Calculated properties

Formula	Space group	System	Functional	Remark	Surface energy γ [J/m2]
RuRh₃(0001) surface	P6₃/mmc	t_film = 8.6 Å	r2SCAN	-	2.33
SrAg₅Se₄(100) surface	Immm	t_film = 4.2 Å	PBEsol	-	0.33
Pt₆Cu₅Al(010) surface	Cmmm	t_film = 17.6 Å	MACE-MPA-0 (machine-learned potential)	-	1.67
SrMgSi(100) surface	Pnma	t_film = 7.7 Å	LDA	doubtful: it includes the strain energy of another functional's geometry	1.12
ordered TaW₀.₅Mo₀.₅C₂(11-20) surface	P3m1	t_film = 7.4 Å	optB88-vdW	doubtful: it includes the strain energy of another functional's geometry	3.30
ordered InAs₀.₅Sb₀.₅(110) surface	I-42d	t_film = 11.2 Å	PBEsol	-	0.50
Mn₂Pd₃Au₆(001) surface	C2/m	t_film = 9.8 Å	WC	doubtful: it includes the strain energy of another functional's geometry	1.83
BaPt₄In₆(100) surface	I-42m	t_film = 10.6 Å	r²SCAN+D3(BJ)-ATM	doubtful: it includes the strain energy of another functional's geometry	1.49
AuAg₂Sn₄(001) surface	C2/m	t_film = 16.6 Å	SevenNet-0 (machine-learned potential)	-	0.45
SrIr₂Si₂(100) surface	I4/mmm	t_film = 16.4 Å	HSE06	doubtful: it includes the strain energy of another functional's geometry	1.79
ZrTiC2	R-3m	(11-20) surface, 4.8 Å film	r2SCAN	-	3.59
GaAl₂P₃(110) surface	C222₁	t_film = 15.5 Å	r²SCAN+SOC	doubtful: it includes the strain energy of another functional's geometry	1.70